Compound, System, Theory, Density of states within about 0.2 eV of the Fermi energy [states/eV per atom], Bilayer E_bind per unit area [J m⁻²]
TaS2 (tantalum(IV) sulfide), "two-dimensional crystal, bilayer, 180° twist, S on top of Ta", optB88-vdW, 0.801, 0.468